At the DFT-HSE06 level, the (110) face of titanium tantalum niobium carbide (TiTa₂NbC₄) (No. 123) (film thickness 8.8 Å) (remark: doubtful: it includes the strain energy of another functional's geometry) shows a surface energy σ of 1.63 J/m2. According to mBEEF, barium strontium tin fluoride (BaSrSn₂F₁₂) (No. 166) (remark: doubtful) has a hole eff. mass (directional harmonic avg.) of 3.461 m_e.